Task: estimate the r²SCAN+rVV10 result for the reaction SiH3(NiPr2) → SiH2(NiPr2)* + H* (SiH3(NiPr2) = (diisopropylamino)silane) on bare Ru(0001) slab (1.01 nm² surface unit cell) (remark: not checked against measurements; other bonds change too).
Answer: energy of the adsorbed products relative to the separated reactants -4.22 eV

Task: estimate the RPBE//rev-vdW-DF2 result for the reaction MoCp2Cl2* + Zn* → MoCp2Cl* + ZnCl* on Mo(110) (remark: this method puts whole depositions too far uphill).
Answer: reaction energy relative to isolated adsorbed species, without coadsorbate interactions -2.03 eV